Relaxed structures from a DFT study of Bi on As's site at the As core of the Frank partial of vacancy type in GaAs (F-43m)

They can include metastable forms and reference structures, such as a clean host or a free molecule. Learned potentials proposed many of the starting structures, and made any amorphous part.

The defect in the dipole's cell (As307BiGa308, charge -1, net moment 1 μB), relaxed in r2SCAN:
616
Lattice="21.3215 -21.2769 -1.8854 20.0624 21.2769 1.9412 0 0 16.0337" pbc="T T T"
Ga 26.296 -11.039 0.032
As 26.296 -8.58 0.034
Ga 28.541 -7.604 0.011
As 33.071 -7.437 0.038
Ga 7.857 -6.656 0.042
As 28.513 -5.197 0.024
Ga 24.01 -4.542 0.041
As 7.896 -4.194 0.033
Ga 30.558 -3.872 0.037
Ga 10.261 -3.656 -0.05
Ga 3.356 -2.962 0.028
As 24.099 -2.108 0.039
Ga 29.541 -1.693 0.038
Ga 26.361 -1.222 0.023
Ga 12.686 -0.745 0.016
As 3.499 -0.477 0.04
As 37.711 -0.352 0.048
As 19.108 -18.343 0.089
Ga 21.496 -17.582 0.092
As 21.588 -15.119 0.071
Ga 23.948 -14.342 0.061
Ga 16.95 -14.104 0.075
As 23.976 -11.877 0.05
As 17.006 -11.64 0.068
Ga 19.351 -10.95 0.063
Ga 12.432 -10.409 0.074
As 19.382 -8.5 0.06
As 12.447 -7.957 0.083
Ga 21.705 -7.755 0.052
Ga 14.815 -7.395 0.057
Ga 35.276 -6.251 0.055
As 21.71 -5.31 0.052
As 14.845 -4.965 0.058
Ga 17.189 -4.328 0.062
As 35.282 -3.727 0.051
Ga 37.64 -2.848 0.056
As 17.239 -1.908 0.087
Ga 19.553 -1.171 0.066
Bi 12.406 1.829 0.769
Ga 9.476 7.599 1.835
As 7.373 6.187 1.945
As 14.088 7.656 1.929
As 9.534 10.056 1.891
Ga 11.687 11.353 1.922
Ga 27.467 -14.29 2.038
As 27.482 -11.783 2.043
Ga 29.685 -10.598 2.026
As 29.762 -8.139 2.037
Ga 25.156 -7.765 2.041
Ga 31.893 -6.768 2.045
As 25.154 -5.313 2.042
Ga 27.411 -4.379 2.028
As 31.891 -4.26 2.042
As 4.497 -3.848 2.031
Ga 6.885 -3.184 2.045
Ga 34.056 -2.925 2.048
As 27.726 -1.948 2.031
Ga 22.99 -1.248 2.047
As 7.158 -0.682 2.034
As 34.069 -0.299 2.04
Ga 4.815 0.305 2.025
Ga 38.953 0.454 2.049
Ga 31.877 0.996 2.03
As 22.988 1.179 2.045
Ga 25.295 1.954 2.033
As 4.976 2.81 2.009
As 32.158 3.477 2.02
Ga 7.387 3.608 2.013
Ga 34.543 4.031 2.022
As 25.299 4.36 2.024
As 18.528 4.526 2.043
Ga 27.645 4.924 2.02
Ga 20.817 5.301 2.028
As 34.654 6.516 2.011
As 27.725 7.357 2.005
As 20.843 7.741 1.996
Ga 30.104 7.859 2.006
Ga 23.156 8.475 1.999
Ga 16.33 8.587 1.968
As 30.126 10.313 1.997
As 23.184 10.917 1.983
As 16.307 11.031 1.952
Ga 25.523 11.594 1.988
Ga 18.611 11.867 1.967
As 25.556 14.038 1.976
As 18.637 14.324 1.956
Ga 20.977 15.103 1.966
As 21.046 17.562 1.957
As 22.681 -18.41 2.1
Ga 17.94 -17.492 2.092
As 25.124 -15.152 2.068
As 18.067 -15.013 2.079
Ga 20.429 -14.279 2.076
As 20.485 -11.815 2.066
As 13.55 -11.341 2.067
Ga 22.822 -11.047 2.056
Ga 15.903 -10.722 2.07
As 22.846 -8.588 2.053
As 15.926 -8.273 2.07
As 8.959 -7.579 2.051
Ga 18.271 -7.623 2.064
Ga 11.309 -6.972 2.058
As 18.294 -5.186 2.067
As 11.324 -4.494 2.057
Ga 20.608 -4.454 2.057
Ga 13.733 -4.113 2.067
As 20.684 -2.017 2.059
As 13.693 -1.717 2.079
Ga 16.068 -1.067 2.075
As 16.236 1.327 2.102
Ga 18.506 2.093 2.066
Ga 13.968 5.255 2.124
As 11.539 4.751 2.517
As 12.724 1.493 3.549
As 10.856 6.892 3.699
Ga 12.896 8.29 3.915
As 12.895 10.724 3.93
As 15.15 14.257 3.946
As 17.504 17.601 3.948
As 19.969 20.875 3.946
Ga 26.282 -11.039 4.047
As 26.287 -8.577 4.048
As 12.451 -7.946 4.039
Ga 28.515 -7.571 4.033
As 33.076 -7.453 4.046
As 28.499 -5.173 4.041
Ga 24.013 -4.544 4.049
Ga 30.555 -3.869 4.043
As 35.282 -3.729 4.05
Ga 3.352 -2.964 4.027
Ga 29.539 -1.691 4.019
Ga 26.365 -1.228 4.046
As 3.495 -0.48 3.999
Ga 1.161 0.393 3.995
As 30.537 0.503 4.038
Ga 35.362 0.519 4.035
As 26.398 1.152 4.046
Ga 21.859 2.018 4.049
As 35.619 3.049 4.031
Ga 3.754 3.645 3.992
As 28.736 4.117 4.043
As 21.912 4.452 4.038
Ga 31.124 4.478 4.037
Ga 24.218 5.191 4.043
Ga 17.416 5.347 4.047
As 31.212 6.934 4.016
Ga 33.577 7.478 4.017
As 24.271 7.62 4.003
As 17.434 7.782 3.992
Ga 26.611 8.271 3.988
Ga 19.729 8.584 4.001
As 26.642 10.703 3.986
As 19.746 11.033 3.978
Ga 29.017 11.242 3.998
Ga 15.133 11.779 3.956
Ga 22.071 11.792 3.984
As 22.116 14.247 3.974
Ga 24.469 14.959 3.982
Ga 17.467 15.132 3.958
Ga 19.873 18.399 3.956
As 19.108 -18.345 4.1
Ga 21.497 -17.586 4.104
As 21.586 -15.121 4.084
Ga 23.944 -14.346 4.075
Ga 16.948 -14.11 4.08
As 23.968 -11.879 4.063
As 17.006 -11.646 4.072
Ga 19.352 -10.952 4.07
Ga 12.439 -10.398 4.056
As 19.384 -8.502 4.066
Ga 21.707 -7.757 4.058
Ga 14.816 -7.38 4.08
Ga 7.86 -6.654 4.058
Ga 35.276 -6.255 4.059
As 21.713 -5.311 4.058
As 14.841 -4.946 4.088
Ga 17.187 -4.323 4.072
As 7.898 -4.189 4.063
Ga 37.639 -2.848 4.063
As 24.101 -2.11 4.052
As 17.239 -1.903 4.059
Ga 19.553 -1.166 4.053
As 37.71 -0.352 4.052
Ga 8.239 0.101 4.145
As 19.561 1.265 4.09
Ga 15.02 2.12 4.054
As 8.553 2.609 4.05
As 15.152 4.515 4.093
Ga 10.265 -3.665 4.165
Ga 12.69 -0.8 4.166
Ga 11.022 3.122 4.298
As 10.335 -1.253 4.814
Ga 28.614 1.827 4.799
Ga 9.553 7.355 5.795
As 9.596 9.903 5.843
As 7.351 6.149 5.906
Ga 11.685 11.327 5.929
As 27.493 -11.801 6.04
Ga 29.718 -10.652 5.967
As 29.775 -8.173 6.011
Ga 31.892 -6.769 6.042
Ga 27.409 -4.368 6.048
As 31.89 -4.256 6.047
As 4.468 -3.857 6.039
As 27.746 -1.941 6.046
As 34.129 -0.331 6.048
Ga 4.665 0.331 6.027
Ga 31.936 0.874 6.039
Ga 25.222 1.913 6.04
As 4.95 2.816 5.999
As 32.155 3.412 6.029
Ga 7.374 3.597 6.02
Ga 34.528 4.022 6.033
As 25.341 4.341 6.029
Ga 27.671 5.059 6.025
Ga 20.803 5.291 6.042
As 34.652 6.508 6.023
As 13.994 7.545 5.952
As 27.711 7.455 6.012
As 20.855 7.733 6
Ga 30.107 7.88 6.014
Ga 16.249 8.524 5.988
Ga 23.166 8.478 6.005
As 30.134 10.33 6.006
As 23.187 10.918 5.99
As 16.284 10.987 5.967
Ga 25.531 11.578 5.996
Ga 18.591 11.846 5.978
As 25.561 14.029 5.989
As 18.627 14.308 5.966
Ga 20.969 15.095 5.973
As 21.041 17.557 5.962
As 22.689 -18.408 6.113
Ga 17.937 -17.491 6.1
As 25.141 -15.151 6.078
As 18.064 -15.013 6.087
Ga 20.424 -14.279 6.084
Ga 27.5 -14.311 6.052
As 20.482 -11.815 6.075
As 13.541 -11.322 6.073
Ga 22.818 -11.044 6.067
Ga 15.902 -10.736 6.076
As 22.844 -8.585 6.063
As 15.929 -8.293 6.072
Ga 25.152 -7.759 6.052
As 8.975 -7.587 6.061
Ga 18.271 -7.629 6.071
Ga 11.359 -7.102 6.071
As 25.154 -5.308 6.053
As 18.293 -5.194 6.071
As 11.412 -4.677 6.075
Ga 20.605 -4.461 6.063
Ga 13.751 -4.034 6.1
Ga 6.836 -3.175 6.058
Ga 34.072 -2.944 6.055
As 20.658 -2.026 6.064
As 13.859 -1.599 6.146
Ga 22.969 -1.259 6.054
Ga 16.2 -1.034 6.084
As 6.918 -0.649 6.079
Ga 38.96 0.452 6.058
As 22.944 1.168 6.051
As 16.067 1.369 6.138
Ga 18.394 2.107 6.083
As 18.504 4.535 6.069
Ga 13.889 5.098 6.087
As 12.082 3.491 6.434
As 10.373 -1.197 7.339
Ga 28.616 1.828 7.272
As 10.688 6.919 7.861
Ga 12.823 8.229 7.944
As 12.875 10.686 7.941
Ga 26.293 -11.038 8.048
Ga 28.538 -7.602 8.028
As 28.511 -5.195 8.041
As 7.914 -4.178 8.046
Ga 10.279 -3.626 7.974
Ga 3.354 -2.961 8.044
Ga 26.363 -1.222 8.039
Ga 8.316 0.211 7.965
Ga 1.159 0.395 8.033
As 30.537 0.503 8.038
As 26.401 1.157 8.034
As 8.591 2.831 8.043
As 35.618 3.046 8.037
Ga 3.769 3.647 8.004
As 28.736 4.122 8.012
As 21.921 4.449 8.04
Ga 31.125 4.479 8.017
Ga 24.224 5.19 8.016
As 31.213 6.935 8.016
Ga 33.574 7.491 8.021
As 24.269 7.619 8.014
As 17.447 7.781 7.987
Ga 26.609 8.269 8.033
Ga 19.74 8.583 7.995
As 26.639 10.7 8.012
As 19.749 11.031 7.983
Ga 29.012 11.238 8.01
Ga 15.11 11.769 7.961
Ga 22.073 11.79 7.991
As 22.111 14.244 7.98
As 15.143 14.254 7.954
Ga 24.461 14.953 7.986
Ga 17.463 15.132 7.965
As 17.505 17.603 7.956
Ga 19.877 18.402 7.965
As 19.991 20.878 7.955
As 19.105 -18.343 8.106
Ga 21.493 -17.581 8.109
As 21.586 -15.118 8.088
Ga 23.945 -14.341 8.079
Ga 16.95 -14.107 8.091
As 23.974 -11.876 8.067
As 17.007 -11.644 8.083
Ga 19.352 -10.952 8.079
Ga 12.433 -10.414 8.089
As 26.294 -8.578 8.051
As 19.384 -8.502 8.075
As 12.451 -7.963 8.097
Ga 21.706 -7.756 8.068
Ga 14.82 -7.404 8.073
As 33.07 -7.438 8.053
Ga 7.867 -6.646 8.057
Ga 35.274 -6.251 8.071
As 21.712 -5.311 8.067
As 14.855 -4.976 8.075
Ga 24.011 -4.543 8.058
Ga 17.195 -4.331 8.079
Ga 30.557 -3.872 8.053
As 35.281 -3.727 8.068
Ga 37.639 -2.848 8.072
As 24.101 -2.109 8.054
As 17.246 -1.912 8.101
Ga 29.54 -1.693 8.054
Ga 19.559 -1.175 8.083
Ga 12.698 -0.602 8.095
As 3.492 -0.476 8.056
As 37.709 -0.352 8.064
Ga 35.361 0.517 8.06
As 19.572 1.257 8.056
Ga 21.867 2.015 8.058
As 15.114 4.524 8.119
Ga 17.387 5.35 8.081
Ga 14.954 2.118 8.227
Ga 10.691 4.433 8.174
As 12.597 1.736 8.862
Ga 9.466 7.592 9.831
As 14.089 7.665 9.944
As 9.533 10.05 9.904
Ga 11.685 11.352 9.936
Ga 29.684 -10.599 10.038
Ga 27.411 -4.378 10.046
As 4.501 -3.844 10.047
As 27.726 -1.948 10.048
As 7.156 -0.671 10.037
Ga 4.808 0.309 10.036
Ga 31.877 0.996 10.047
Ga 25.301 1.954 10.049
As 4.966 2.812 10.024
As 32.158 3.477 10.037
Ga 7.374 3.602 10.03
Ga 34.543 4.03 10.039
As 25.301 4.36 10.04
Ga 27.646 4.924 10.036
Ga 20.825 5.302 10.044
As 7.364 6.184 9.96
As 34.655 6.515 10.027
As 27.726 7.356 10.021
As 20.845 7.742 10.012
Ga 30.104 7.857 10.023
Ga 23.159 8.478 10.014
Ga 16.334 8.588 9.983
As 30.127 10.311 10.014
As 23.188 10.921 9.999
As 16.307 11.031 9.968
Ga 25.528 11.6 10.005
Ga 18.612 11.867 9.983
As 25.564 14.046 9.993
As 18.638 14.323 9.972
Ga 20.977 15.103 9.983
As 21.045 17.562 9.974
As 22.678 -18.41 10.116
Ga 17.94 -17.492 10.11
As 25.123 -15.152 10.085
As 18.067 -15.014 10.097
Ga 20.429 -14.28 10.094
Ga 27.465 -14.288 10.055
As 20.484 -11.816 10.084
As 27.48 -11.782 10.058
As 13.551 -11.344 10.083
Ga 22.822 -11.047 10.074
Ga 15.905 -10.729 10.086
As 22.846 -8.588 10.07
As 15.931 -8.283 10.084
As 29.761 -8.14 10.052
Ga 25.155 -7.765 10.058
As 8.961 -7.58 10.066
Ga 18.275 -7.628 10.08
Ga 11.313 -6.981 10.069
Ga 31.892 -6.767 10.061
As 25.153 -5.313 10.06
As 18.301 -5.192 10.082
As 11.33 -4.504 10.066
Ga 20.613 -4.457 10.074
As 31.891 -4.26 10.058
Ga 13.736 -4.123 10.072
Ga 6.89 -3.179 10.053
Ga 34.056 -2.925 10.065
As 20.692 -2.021 10.074
As 13.705 -1.727 10.073
Ga 22.996 -1.249 10.063
Ga 16.08 -1.076 10.091
As 34.068 -0.299 10.057
Ga 38.951 0.454 10.066
As 22.997 1.178 10.059
As 16.252 1.318 10.106
Ga 18.52 2.094 10.077
As 18.538 4.524 10.062
Ga 13.989 5.269 10.14
As 11.564 4.768 10.544
As 12.743 1.488 11.395
As 10.851 6.898 11.698
Ga 12.9 8.293 11.93
As 12.893 10.726 11.944
Ga 28.516 -7.572 12.05
Ga 3.353 -2.964 12.043
Ga 29.539 -1.691 12.036
As 3.495 -0.481 12.015
Ga 1.16 0.394 12.01
Ga 15.033 2.12 12.037
As 35.619 3.049 12.048
Ga 3.749 3.646 12.01
As 31.212 6.933 12.033
Ga 33.577 7.475 12.034
As 24.272 7.621 12.019
As 17.437 7.783 12.007
Ga 26.611 8.272 12.004
Ga 19.733 8.586 12.016
As 26.643 10.704 12.002
As 19.748 11.035 11.994
Ga 29.018 11.241 12.013
Ga 15.133 11.78 11.971
Ga 22.074 11.794 12.001
As 22.119 14.25 11.99
As 15.149 14.258 11.962
Ga 24.473 14.962 11.999
Ga 17.467 15.132 11.974
As 17.503 17.601 11.965
Ga 19.872 18.399 11.972
As 19.966 20.875 11.963
As 19.109 -18.344 12.118
Ga 21.498 -17.586 12.123
As 21.587 -15.121 12.102
Ga 23.946 -14.346 12.093
Ga 16.948 -14.111 12.099
As 23.968 -11.879 12.081
As 17.006 -11.647 12.091
Ga 19.352 -10.953 12.088
Ga 26.283 -11.039 12.064
Ga 12.439 -10.402 12.071
As 26.287 -8.577 12.065
As 19.384 -8.503 12.085
As 12.452 -7.952 12.053
Ga 21.707 -7.758 12.077
As 33.076 -7.451 12.062
Ga 14.818 -7.391 12.09
Ga 7.861 -6.655 12.072
Ga 35.277 -6.254 12.075
As 21.714 -5.312 12.077
As 28.499 -5.174 12.058
As 14.848 -4.96 12.089
Ga 24.014 -4.545 12.067
Ga 17.193 -4.331 12.086
As 7.9 -4.19 12.073
Ga 30.555 -3.87 12.06
As 35.282 -3.728 12.066
Ga 37.64 -2.847 12.08
As 24.102 -2.111 12.071
As 17.25 -1.912 12.072
Ga 19.561 -1.17 12.067
Ga 26.365 -1.229 12.065
Ga 12.687 -0.806 12.124
As 37.71 -0.351 12.069
As 30.537 0.503 12.056
Ga 35.362 0.519 12.053
As 26.398 1.152 12.065
As 19.574 1.261 12.098
Ga 21.869 2.018 12.062
As 8.543 2.599 12.058
As 28.736 4.115 12.06
As 15.163 4.514 12.105
As 21.917 4.452 12.054
Ga 31.124 4.477 12.054
Ga 24.222 5.192 12.06
Ga 17.428 5.348 12.063
Ga 10.27 -3.675 12.163
Ga 8.237 0.09 12.151
Ga 11.015 3.084 12.222
As 10.337 -1.265 12.789
Ga 28.614 1.826 12.818
Ga 9.553 7.356 13.813
As 7.353 6.15 13.92
As 9.598 9.904 13.853
Ga 11.687 11.33 13.945
Ga 29.721 -10.656 13.983
As 29.776 -8.176 14.026
Ga 4.67 0.326 14.04
As 4.951 2.813 14.011
As 32.155 3.412 14.046
Ga 7.372 3.601 14.036
As 25.34 4.341 14.047
Ga 27.67 5.058 14.042
As 34.652 6.508 14.041
As 27.71 7.454 14.029
As 14.001 7.557 13.967
As 20.857 7.735 14.017
Ga 30.106 7.879 14.031
Ga 16.256 8.533 14.003
Ga 23.168 8.479 14.021
As 30.133 10.329 14.022
As 23.188 10.919 14.007
As 16.286 10.995 13.983
Ga 25.532 11.578 14.012
Ga 18.594 11.85 13.994
As 25.562 14.029 14.005
As 18.629 14.312 13.981
Ga 20.97 15.096 13.989
As 21.042 17.558 13.978
As 22.695 -18.408 14.13
Ga 17.938 -17.491 14.118
As 25.146 -15.153 14.095
As 18.064 -15.012 14.106
Ga 20.425 -14.279 14.102
Ga 27.506 -14.311 14.071
As 20.483 -11.814 14.093
As 27.495 -11.801 14.057
As 13.54 -11.321 14.091
Ga 22.818 -11.045 14.085
Ga 15.901 -10.734 14.094
As 22.845 -8.585 14.081
As 15.927 -8.291 14.09
Ga 25.153 -7.76 14.07
As 8.971 -7.588 14.077
Ga 18.27 -7.63 14.089
Ga 11.358 -7.109 14.083
Ga 31.893 -6.771 14.059
As 25.154 -5.308 14.072
As 18.291 -5.194 14.091
As 11.409 -4.688 14.081
Ga 20.604 -4.461 14.081
Ga 27.41 -4.37 14.066
As 31.89 -4.257 14.064
Ga 13.751 -4.055 14.091
As 4.466 -3.861 14.055
Ga 6.835 -3.185 14.07
Ga 34.073 -2.944 14.072
As 20.658 -2.026 14.083
As 27.745 -1.942 14.065
As 13.87 -1.623 14.098
Ga 22.969 -1.259 14.072
Ga 16.208 -1.042 14.094
As 6.918 -0.665 14.086
As 34.129 -0.331 14.065
Ga 38.962 0.452 14.076
Ga 31.936 0.874 14.057
As 22.942 1.168 14.07
As 16.086 1.363 14.118
Ga 25.221 1.913 14.059
Ga 18.408 2.109 14.083
Ga 34.528 4.021 14.05
As 18.509 4.537 14.085
Ga 13.912 5.114 14.096
Ga 20.808 5.293 14.058
As 12.017 3.598 14.349
As 10.347 -1.25 15.315
Ga 28.614 1.828 15.291
As 10.698 6.967 15.884
Ga 8.313 0.196 15.98
As 8.591 2.836 16.048
Ga 3.777 3.644 16.022
As 28.736 4.123 16.03
Ga 31.125 4.479 16.035
Ga 24.222 5.189 16.034
As 31.212 6.936 16.034
Ga 33.573 7.492 16.039
As 24.267 7.618 16.031
As 17.455 7.8 16.003
Ga 12.839 8.25 15.963
Ga 26.607 8.267 16.05
Ga 19.747 8.592 16.012
As 12.882 10.701 15.958
As 26.637 10.698 16.028
As 19.752 11.037 15.999
Ga 29.01 11.237 16.026
Ga 15.115 11.779 15.978
Ga 22.075 11.792 16.008
As 22.11 14.245 15.997
As 15.147 14.261 15.971
Ga 24.459 14.95 16.003
Ga 17.466 15.136 15.982
As 17.507 17.606 15.973
Ga 19.88 18.404 15.982
As 19.994 20.88 15.973
Ga 1.165 0.395 16.05
As 30.536 0.503 16.056
Ga 35.362 0.517 16.078
As 26.399 1.157 16.053
As 19.561 1.26 16.073
Ga 21.859 2.016 16.075
As 35.619 3.046 16.054
As 21.918 4.449 16.059
Ga 10.607 4.497 16.138
As 15.128 4.545 16.131
Ga 17.395 5.374 16.092
Ga 15.027 2.138 16.201
